PBEsol gives the O_i^× defect in orthorhombic TiZrBa2O6 (space group Pmm2, no. 25) (pure-element reservoirs, 40-atom supercell) an E_form of 1.00 eV.
MACE-MPA-0 (machine-learned potential) gives the Co_Al^× defect in monoclinic AlCo (space group C2/m, no. 12) (36-atom host supercell, Al-rich regime) an E_form of 2.16 eV.
PBEsol gives the Ge_i^× defect in cubic Mg2Ge (24-atom host supercell, Mg-rich regime) (remark: doubtful) an E_form of 2.22 eV.
rev-vdW-DF2 predicts that a neutral S interstitial in MoSeS (space group P-3m1) (36-atom cell, from the pure elements) has an E_form of 1.18 eV.
PBEsol predicts that the O_i^× defect in Al2ZnO4 spinel (space group Fd-3m, no. 227) (pure-element reservoirs, 28-atom supercell) has an E_form of 2.85 eV.
PW91 predicts that the V_Si^× defect (site 10 of 11) in monoclinic Ge3Si11 (space group Cm, no. 8) (56-atom host supercell, Ge-rich regime) (remark: doubtful: it includes the strain energy of another functional's geometry) has an E_form of 3.32 eV.
PBE gives the Si_C^× defect (site 1 of 3) in trigonal Si5C3Ge2 (space group P3m1, no. 156) (pure-element reservoirs, 30-atom supercell) an E_form of 0.69 eV.
PET-OMat-S (machine-learned potential) predicts that the H_i^× defect in triclinic InScSiGeO7 (space group P1, no. 1) (pure-element reservoirs, 33-atom supercell) has an E_form of 0.38 eV.
r2SCAN gives a neutral Al interstitial in MgInAlO4 (space group R3m) (28-atom cell, from the pure elements) (remark: doubtful: it includes the strain energy of another functional's geometry) an E_form of 4.13 eV.
LDA gives the S_i^× defect in trigonal ordered WS0.25Se1.75 (space group P3m1, no. 156) (pure-element reservoirs, 36-atom supercell) (remark: doubtful: it includes the strain energy of another functional's geometry) an E_form of 1.13 eV.
r2SCAN predicts that a neutral H interstitial in In3GaAl2N6 (space group P3m1) (36-atom cell, from the pure elements) has an E_form of 1.91 eV.
rVV10 predicts that a neutral Ge vacancy in SnGeO2 (space group P4/nmm) (32-atom cell, from the pure elements) has an E_form of 1.62 eV.
revTPSS gives a neutral O interstitial in WRuIr2O8 (space group Cmmm) (24-atom cell, from the pure elements) (remark: doubtful: it includes the strain energy of another functional's geometry) an E_form of 2.66 eV.
PET-MAD-S 1.6 (machine-learned potential) predicts that the Ru_Ti^× defect in B2 RuTi (space group Pm-3m, no. 221) (32-atom host supercell, Ti-rich regime) has an E_form of 4.22 eV.
SevenNet-l3i5 (machine-learned potential) predicts that a neutral Ni vacancy in NiCuZn2 (space group Pmmm) (32-atom cell, from the pure elements) has an E_form of 0.76 eV.
PET-OMat-S (machine-learned potential) predicts that the V_Ga^× defect in rhombohedral AlGaO3 (space group R32, no. 155) (pure-element reservoirs, 40-atom supercell) has an E_form of 8.30 eV.
PBEsol predicts that a neutral Sb vacancy (site 2 of 2) in Ga4PAsSb2 (space group P1) (32-atom cell, from the pure elements) has an E_form of 1.95 eV.
PET-MAD-S 1.6 (machine-learned potential) gives a neutral Se vacancy (4-fold site) in Ti3Se4 (space group P63/m) (28-atom cell, Se-rich) an E_form of 4.04 eV.
PBE predicts that a neutral N-on-C antisite (next to 4 Hf and 2 Ti) in Hf7TiC4N4 (space group Pmm2) (32-atom cell, from the pure elements) has an E_form of -1.36 eV.
PBE+D3(BJ) predicts that a neutral Nb vacancy in WNbSe2Te2 (space group P3m1) (24-atom cell, from the pure elements) has an E_form of 2.99 eV.
r2SCAN+D3(BJ) gives a neutral vanadium-on-hafnium antisite defect (site 2 of 2) in triclinic VTiHf2O8 (space group P1, no. 1) (pure-element reservoirs, 36-atom supercell) (remark: doubtful: it includes the strain energy of another functional's geometry) an E_form of 3.17 eV.
r2SCAN predicts that a neutral Sn-on-Si antisite (next to 1 Ge and 3 Sn) in Sn2Ge3Si3 (space group Pm) (32-atom cell, from the pure elements) has an E_form of 0.41 eV.
PBEsol predicts that a neutral O vacancy (next to 1 Si and 2 Sn) in Sn3SiO8 (space group Immm) (36-atom cell, from the pure elements) has an E_form of 3.57 eV.
SevenNet-0 (machine-learned potential) predicts that a neutral B-on-P antisite in wurtzite BP (space group P63mc) (36-atom cell, B-rich) has an E_form of 1.01 eV.
r2SCAN+rVV10 predicts that the In_Sc^× defect (site 2 of 2) in rhombohedral ordered Sc0.8In0.2N (space group R-3m, no. 166) (pure-element reservoirs, 30-atom supercell) (remark: doubtful: it includes the strain energy of another functional's geometry) has an E_form of 4.60 eV.
SevenNet-l3i5+D3(BJ) (machine-learned potential) gives the V_O^× defect in rutile TiO2 (space group P42/mnm, no. 136) (24-atom host supercell, O-rich regime) an E_form of 4.75 eV.
r2SCAN predicts that the Mg_Ag^× defect in cubic ZnAgMg2 (space group Fm-3m, no. 225) (pure-element reservoirs, 32-atom supercell) (remark: doubtful) has an E_form of 0.56 eV.
r2SCAN gives the S_Nb^× defect in hexagonal MoNbS4 (space group P-6m2, no. 187) (biaxially strained by +3% in the (0001) plane, supercell of 24 atoms, pure-element chemical potentials) (remark: doubtful: it includes the strain energy of another functional's geometry) an E_form of 5.12 eV.
PBE predicts that the Rh_i^× defect in delafossite RhCuO2 (space group R-3m, no. 166) (pure-element reservoirs, 28-atom supercell) has an E_form of 3.20 eV.
r2SCAN gives a neutral N interstitial in Al6P5N (space group P31m) (36-atom cell, from the pure elements) (remark: doubtful) an E_form of 1.07 eV.
r2SCAN predicts that the V_N^× defect (site 1 of 2) in beta-Sn3N4 (space group P63/m, no. 176) (28-atom host supercell, Sn-rich regime) (remark: doubtful: it includes the strain energy of another functional's geometry) has an E_form of 1.89 eV.
r2SCAN gives the V_N^× defect (next to 2 Ge and 1 Si) in monoclinic GeSiN2O (space group Cm, no. 8) (pure-element reservoirs, 30-atom supercell) (remark: doubtful: it includes the strain energy of another functional's geometry) an E_form of 3.92 eV.